We ran r2SCAN on chlorine incorporated on the selenium sublattice (Cl_Se) (next to 3 Ag and 1 In) in silver indium selenide (AgInSe₂) in P3m1, #156 (1 in 18) and found that its unit cell dimension a is 4.332 angstrom, its cell parameter along the c axis is 7.045 angstrom, its mean distance between the dopant and its 4 nearest neighbours is 2.768 angstrom and its volumetric strain based on volume per atom is 0.843 %. When a (112̄0)-oriented Al1 C1 Zr2 surface in R3̄m, #166 (8.2 Å film) is calculated with HSEsol, the electron work function is 3.0 eV. When Ba1 Gd1 S2 in C2/m, #12 is calculated with PBEsol, the density of states within about 0.4 eV of the Fermi energy is 1.383 states/eV per atom, the spin polarization ratio near the Fermi energy is -76.87 % and the maximum atom-resolved spin moment is 6.710 μB. We ran LDA on bromine incorporated on the selenium sublattice (Br_Se) in a sheet of nickel diselenide (NiSe₂) (5.56% Br) and found that its ionization potential is 5.3 eV. We ran r2SCAN on Al1 Ge1 W1 in I4mm, #107 and found that its crystallographic density Dx is 10.47 g/cm^3, its ⟨dNN⟩ is 2.681 angstrom, its average distance from Ge to its 10 nearest neighbors is 2.719 angstrom and its average distance from Al to its 10 nearest neighbors is 2.733 angstrom. When infinite-layer barium cuprate is calculated with BEEF-vdW, the density of states within about 0.4 eV of the Fermi energy is 0.295 states/eV per atom. When a neutral nitrogen vacancy defect (Va_N) (site 3 of 3) in N5 Ta3 V2 in P6̄m2, #187 (40-atom cell, from the pure elements) is calculated with HSE06 (remark: doubtful: it includes the strain energy of another functional's geometry), the formation energy E_f is 4.9 eV. We ran PET-OMAD-S (machine-learned potential) on Ag2 Al1 Pd2 in I4/mmm, #139 (remark: without LO-TO splitting) and found that its top zone-centre optical mode is 323 cm⁻¹. We ran optB88-vdW on the (112̄0) surface of cesium hexafluoroaurate (CsAuF₆) in R3̄, #148 (11.9 Å film) and found that its electron affinity is 6.7 eV. When a (100)-oriented Cd2 S2 Te1 Zn1 surface in Imm2, #44 (4.1 Å film) is calculated with sX-LDA, the computed band gap is 2.4 eV. When a neutral lanthanum vacancy defect (v_La) in Ge3 La1 Ru1 in I4mm, #107 (25-atom cell, from the pure elements) is calculated with r2SCAN+D3(BJ)+SOC (remark: doubtful: it includes the strain energy of another functional's geometry), the formation energy E_f is 5.5 eV. We ran LDA on a neutral Sb vacancy (site 5 of 7) in In2Al6AsSb7 in P3m1 (48-atom cell) (remark: doubtful) and found that its total magnetic moment per cell is 0.294 μB and its maximum atom-resolved spin moment is 0.070 μB. We ran r2SCAN on a neutral Si-on-Ge antisite in Ti3Ni3Ge2Si in P-62m (27-atom cell, from the pure elements) and found that its formation energy E_f is -0.4 eV. When a (101)-oriented Hf2 Ir3 Mg1 surface in P4/mmm, #123 (6.0 Å film) is calculated with MS0 (remark: doubtful: it includes the strain energy of another functional's geometry), the surface energy per unit area is 2.5 J/m². When Ba1 Ca2 N4 Sr1 Zn2 in Amm2, #38 is calculated with HISS, the me* is 0.39 mₑ. We ran HSE06 on neutral interstitial hydrogen (Hᵢ) in Hg4 Se1 Te3 in Pmn2₁, #31 (32-atom cell, from the pure elements) (remark: doubtful: it includes the strain energy of another functional's geometry) and found that its formation energy E_f is 1.4 eV. We ran PBEsol on Hf3Co2Zn3 in P-62m and found that its average volume per atom is 16 Å^3/atom. When O6 Sc1 V3 in R3, #146 is calculated with r2SCAN, the net magnetic moment μ is 0.6 μ_B/atom. When a neutral Ag vacancy in Fe2Pt9Ag in P4/mmm (48-atom cell) is calculated with PBEsol, the average outward relaxation of the first-neighbor shell around the defect is -0.067 angstrom and the largest displacement magnitude among host-lattice atoms is 0.082 angstrom. When a (010)-oriented As1 Ga3 P2 surface in Cc, #9 (11.7 Å film) is calculated with r2SCAN+D4, the electron affinity is 4.1 eV. We ran DD-PBE0 on Al1 B2 Ca1 Ga1 O7 in R3c, #161 and found that its computed band gap is 8.3 eV. We ran HSE06 on Ag2SnSSe2 in Cmc21 and found that its computed band gap is 0.9 eV. We ran r2SCAN+D3(BJ)-ATM on gallium incorporated on the zinc sublattice (Ga_Zn) in La2 O6 Pt1 Zn1 in C2/m, #12 (1 in 4) (remark: doubtful: the moment doesn't fit the electron count, so bands are partly filled on this k-mesh) and found that its total magnetic moment per cell is 0.850 μB and its maximum atom-resolved spin moment is 0.231 μB. We ran r2SCAN on phosphorus incorporated on the oxygen sublattice (P_O) (site 1 of 2) in As2 Cd1 La2 O2 Zn1 in P4̄m2, #115 (1 in 16) and found that its unit cell dimension a is 4.191 angstrom, its cell parameter along the c axis is 9.292 angstrom, its mean distance between the dopant and its 4 nearest neighbours is 2.654 angstrom and its volumetric strain based on volume per atom is 2.144 %. When a (100)-oriented Al2 Ba3 Sn2 surface in Immm, #71 (11.4 Å film) is calculated with PBEsol, the surface energy per unit area is 0.8 J/m². When a slab model of the (001) surface of As1 Ru6 Ti5 (about 13 Å thick (on the ordered crystal's own axes), with Mn for the outermost Ti) is calculated with HSE12s, the electron work function is 4.3 eV. We ran PBEsol on Mo substituting for Sn in chalcopyrite CdSnAs2 in I-42d (1 in 8) and found that its ΔE_sub is 1.9 eV. We ran HSE06 on a neutral native sodium interstitial (Naᵢ) in Bi1 Na1 O6 Zr2 in C2/m, #12 (30-atom cell, from the pure elements) and found that its formation energy E_f is 0.2 eV. We ran LDA on Cl substituting for Se in Hg2Zn2SeTe3 in R3m (1 in 4) (remark: doubtful: it includes the strain energy of another functional's geometry) and found that its ΔE_sub is 0.1 eV. When oxygen incorporated on the chlorine sublattice (O_Cl) (site 3 of 3) in Cl3 N3 Ti1 in P1̄, #2 (8.33% O) is calculated with r2SCAN+D3(BJ), the unit cell dimension a is 5.669 angstrom, the lattice constant b is 6.847 angstrom, the cell parameter along the c axis is 7.484 angstrom, the mean shortest interatomic distance from the doping site is 1.799 angstrom and the volumetric strain based on volume per atom is 1.057 %. When palladium incorporated on the copper sublattice (Pd_Cu) (site 2 of 2) in Al1 Cu3 in I4/mmm, #139 (16.7% Pd) is calculated with rev-vdW-DF2, the density of states within about 0.4 eV of the Fermi energy is 0.316 states/eV per atom. We ran HSE06 on a (110)-oriented Al1 Ni1 Sc2 surface in P4/mmm, #123 (6.8 Å film) and found that its electron work function is 3.9 eV.